Relaxed structures from a DFT study of IrCl(CO)3 adsorbed on Si-terminated IrSi(011) (axes b < a < c) precovered with 3.8 N(CH3)2 per nm²

They can include metastable forms and reference structures, such as a clean host or a free molecule. Learned potentials proposed many of the starting structures, and made any amorphous part.

A slab (C12H36Ir48N6Si48), relaxed in rev-vdW-DF2 with the first 48 atoms held:
150
Lattice="13.176 0 0 -5.5698 11.9409 0 0 0 27.5" pbc="T T F"
Si 6.923 2.416 6
Si -0.296 2.818 6
Si 2.237 5.401 6
Si 8.194 5.803 6
Si -2.449 8.386 6
Si 3.507 8.788 6
Si 6.04 11.371 6
Si -1.179 11.774 6
Ir 0.398 0.6 6.788
Ir 4.62 2.107 6.788
Ir 8.888 3.585 6.788
Ir -0.066 5.092 6.788
Ir 4.201 6.571 6.788
Ir 8.423 8.078 6.788
Ir -0.485 9.556 6.788
Ir 3.737 11.063 6.788
Ir 6.696 0.194 7.05
Ir 10.963 1.672 7.05
Ir 2.009 3.179 7.05
Ir 6.277 4.657 7.05
Ir -2.677 6.164 7.05
Ir 1.59 7.643 7.05
Ir 5.812 9.15 7.05
Ir -3.096 10.628 7.05
Si 2.703 0.961 7.837
Si 8.66 1.364 7.837
Si 11.193 3.947 7.837
Si 3.973 4.349 7.837
Si 6.506 6.932 7.837
Si -0.713 7.334 7.837
Si 1.82 9.917 7.837
Si 7.777 10.319 7.837
Si 12.434 0.724 8.916
Si 5.215 1.126 8.916
Si 7.747 3.709 8.916
Si 0.528 4.111 8.916
Si 3.061 6.694 8.916
Si 9.018 7.096 8.916
Si -1.625 9.68 8.916
Si 4.331 10.082 8.916
Ir 10.131 0.415 9.704
Ir 1.222 1.894 9.704
Ir 5.444 3.401 9.704
Ir 9.712 4.879 9.704
Ir 0.758 6.386 9.704
Ir 5.025 7.864 9.704
Ir -3.929 9.371 9.704
Ir 0.339 10.849 9.704
Ir 7.506 1.498 9.89
Ir -1.376 2.964 9.884
Ir 2.831 4.483 9.901
Ir 7.113 5.94 9.892
Ir -1.864 7.469 9.873
Ir 2.431 8.939 9.899
Ir 6.626 10.46 9.882
Ir -2.257 11.919 9.872
Si 3.527 2.257 10.711
Si 9.499 2.642 10.698
Si -1.178 5.246 10.694
Si 4.832 5.618 10.739
Si 7.302 8.241 10.683
Si 0.126 8.624 10.696
Si 2.604 11.235 10.737
Si -4.561 11.598 10.695
Si 0.077 2.086 11.882
Si 6.073 2.493 11.934
Si 8.585 5.052 11.924
Si 1.425 5.423 11.887
Si 3.914 8.043 11.927
Si -3.308 8.446 11.913
Si -0.727 11.036 11.922
Si 5.185 11.431 11.923
Ir 10.941 1.812 12.479
Ir 2.142 3.197 12.502
Ir -2.556 6.217 12.456
Ir 1.562 7.776 12.494
Ir 5.949 9.204 12.468
Ir -3.086 10.78 12.461
Ir 6.863 0.263 12.582
Ir 6.254 4.823 12.577
Ir 4.19 1.282 12.734
Ir 8.35 2.823 12.718
Ir -0.552 4.271 12.74
Ir 3.651 5.806 12.737
Ir 7.945 7.27 12.69
Ir -1.049 8.803 12.701
Ir 3.274 10.236 12.73
Ir 7.461 11.749 12.74
Si 1.846 0.985 13.38
Si -0.33 6.576 13.363
Si 9.085 0.618 13.638
Si 4.349 3.599 13.621
Si 10.322 3.951 13.615
Si 5.654 7.014 13.632
Si 8.153 9.53 13.604
Si 0.979 9.944 13.603
H 11.363 1.191 15.226
H 5.209 9.357 15.173
H 8.093 3.959 15.319
N 10.174 4.231 15.324
N 5.55 7.284 15.349
H 8.859 7.379 15.262
N 8.497 9.452 15.306
N 0.713 9.869 15.326
H -0.684 11.444 15.314
N 9.337 0.636 15.36
H 6.246 2.463 15.369
N 4.358 3.393 15.353
H 2.416 4.173 15.571
H -0.954 4.636 15.592
H 1.985 8.212 15.579
H -4.986 11.506 15.645
H 7.343 0.163 15.794
H 5.878 5.269 15.822
C 5.25 8.573 15.945
C 10.638 0.829 15.972
C 5.402 2.664 16.046
C 8.909 4.161 16.028
C 8.945 8.233 15.953
C -0.359 10.614 15.96
C 3.151 3.58 16.135
C 1.181 8.743 16.11
C -1.889 4.607 16.172
H -1.242 9.971 16.153
C -4.648 10.607 16.181
C 8.305 0.267 16.308
C 5.663 6.219 16.323
H 0.367 8.012 16.309
H -3.169 8.312 16.265
H 5.03 1.691 16.424
H 2.678 2.61 16.397
H 5.451 11.822 16.401
H 8.694 5.118 16.541
H 4.273 8.546 16.467
H -2.05 5.604 16.63
H -3.628 10.794 16.572
H 6.022 8.851 16.688
H 10.576 1.569 16.793
H 8.915 3.362 16.796
H 2.965 11.247 16.812
H 5.779 3.237 16.918
H 4.728 6.104 16.905
H 8.342 8.022 16.857
H -0.026 11.031 16.931
H -1.755 3.875 16.992
H 6.478 6.437 17.042
H 7.856 10.457 17.049
H 8.209 1.044 17.091
H 3.381 4.108 17.08
H 1.566 9.088 17.088
